PNF₂ in Cmc2₁, No. 36
functional: PBE
E_form: -1.75 eV atom⁻¹

Cu₂Se₃S in P2₁, No. 4
functional: r²SCAN
shear modulus G: 30 GPa
Young's modulus: 80 GPa

Hg₅Cs₂Cl₁₂ in C2/m, No. 12
functional: HSE06
calculated electronic band gap: 3.56 eV

FeOCl·H₂O in Aem2, No. 39
functional: r2SCAN+rVV10
energy above the lowest-energy combination of other phases: 80 meV atom⁻¹